Simulation summary

* clean p(2×2)-reconstructed Ge(100) surface with asymmetric (buckled) dimers after uptake of 6.3 HCl/nm², 1.28 nm^2 surface supercell: r2SCAN+rVV10 (remark: a rebuilt layer, which a real surface needn't reach; from a provisional projection) mean Cl-Ge ICOHP (added Cl bonded to 1 Ge) -6.25 eV, mean Cl-Ge bond order ICOBI (added Cl bonded to 1 Ge) 0.88